- 6L WSe₂ with AbA-BcB-CaC-AbA-CaC-AbA stacking, sites lettered from the bottom, anions in capitals: rev-vdW-DF2 (remark: not checked against measurements; sensitive to the choice of valence shells) layer-layer binding energy per vdW interface 22.49 meV/Å^2
- a 5-layer stack of H-MoTe2 in AbA BcB CaC BcB AbA stacking, sites lettered from the bottom, anions in capitals: DFT (LDA) (remark: not checked against measurements; the LDA lacks long-range dispersion) layer-layer binding energy per vdW interface 13.65 meV/Å^2
- 3-monolayer-thick MoS₂ film stacked AbA/BcB/AbA, sites lettered from the bottom, anions in capitals: optB86b-vdW (remark: not checked against measurements; this method probably binds layers somewhat too strongly) layer-layer binding energy per vdW interface 25.18 meV/Å^2
- In₂S₃ bilayer of the α-In₂Se₃ type, fourfold faces on the outside, going from AbBcA BaCcB to AbBcA CbAaC stacking by sliding, at +4% biaxial strain, sites lettered from the bottom, anions in capitals: optB86b-vdW (remark: not checked against measurements; this method probably binds layers somewhat too strongly) binding energy between the layers 20.40 meV/Å^2
- a 5-layer stack of WS2 in AbA BcB CaC AcA CbC stacking, sites lettered from the bottom, anions in capitals: optB86b-vdW (remark: not checked against measurements; this method probably binds layers somewhat too strongly) layer-layer binding energy per vdW interface 25.18 meV/Å^2
- 5-layer stack of BN in Ab Bc Ca Ab Ba stacking, sites lettered from the bottom, anions in capitals: optB86b-vdW (remark: not checked against measurements; this method probably binds layers somewhat too strongly) layer-layer binding energy per vdW interface 25.47 meV/Å^2
- AbbA–CaaC–AccA–CaaC-stacked 4L GaSe, sites lettered from the bottom, anions in capitals: r2SCAN+rVV10 (remark: not checked against measurements) layer-layer binding energy per vdW interface 15.03 meV/Å^2, electrostatic potential difference (vacuum above minus vacuum below) 16.5 mV, out-of-plane dipole moment per unit area P_2D (positive upward) 0.146 pC/m